r2SCAN+rVV10 predicts that a neutral Ga atom on Si's site in clean Si(001)-(2×1) under +3.0% biaxial strain (2.51 nm² cell) (remark: this method missed its lab check; a bare dimer is flat rather than buckled in some state; a structure isn't fully relaxed; includes a rearrangement of the surface; on this stretched face a flat dimer may be lower; the reference has a trapped carrier, so it depends on that one's depth) has an E_seg, 9th → 3rd layer, under a dimer row (negative if favorable) of -0.62 eV and an E_seg, 9th → 4th layer, under a dimer row (negative if favorable) of -1.05 eV. r2SCAN+rVV10 predicts that a neutral Bi atom on Si's site in clean Si(001)-2×1, calculated in a cell of four dimers (1.18 nm² cell) (remark: this method missed its lab check; includes a rearrangement of the surface) has an E_seg, 9th → 3rd layer, under a dimer row (negative if favorable) of -0.35 eV and an E_seg, 9th → 4th layer, under a dimer row (negative if favorable) of -0.44 eV. rev-vdW-DF2//r2SCAN+rVV10 gives a neutral Bi atom on Si's site in clean Si(001)-2×1 terminated by a monolayer of As (2.36 nm² cell) (remark: r2SCAN+rVV10 missed its lab check; includes a rearrangement of the surface) an E_seg, 9th → 3rd layer, under a dimer row (negative if favorable) of 0.31 eV.